First-principles data

[r2SCAN] SrAu3Ga4 in P4/mmm: density of states at the Fermi level = 0.34 per eV per atom
[r2SCAN] MnNiPtAl in F-43m: density of states at the Fermi level = 0.61 per eV per atom
[r2SCAN] triclinic MnAg3Au6 in P-1: density of states at the Fermi level = 0.28 per eV per atom
[r2SCAN] YGa2Bi in P4/mmm: density of states at the Fermi level = 0.27 per eV per atom
[r2SCAN] orthorhombic ordered LaGe0.5Si0.5 in Amm2: density of states at the Fermi level = 0.50 per eV per atom
[r2SCAN] orthorhombic YTi3Bi4 in Fmmm: density of states at the Fermi level = 0.37 per eV per atom
[r²SCAN+rVV10] Zr5Bi4 in I4/m: density of states at the Fermi level = 0.77 per eV per atom
[r2SCAN] monoclinic Sc4SbTeSe2 in P2/m: density of states at the Fermi level = 0.53 per eV per atom
[r2SCAN] monoclinic Ca2Ni3Zn2 in C2/m: density of states at the Fermi level = 0.51 per eV per atom
[r2SCAN] La3Pt2Ge3 in Cmcm: density of states at the Fermi level = 0.29 per eV per atom
[r2SCAN] cubic YScGa4 in F-43m: density of states at the Fermi level = 0.35 per eV per atom
[r2SCAN] SrRhPF in P4/nmm: density of states at the Fermi level = 0.31 per eV per atom
[r2SCAN] D011 NiAl3: density of states at the Fermi level = 0.26 per eV per atom
[r2SCAN] orthorhombic CaCu6Au6 in Immm: density of states at the Fermi level = 0.28 per eV per atom
[r2SCAN] orthorhombic CuAu8Si2 in Immm: density of states at the Fermi level = 0.30 per eV per atom
[r2SCAN] tetragonal TmCr4Al8 in I4/mmm: density of states at the Fermi level = 0.29 per eV per atom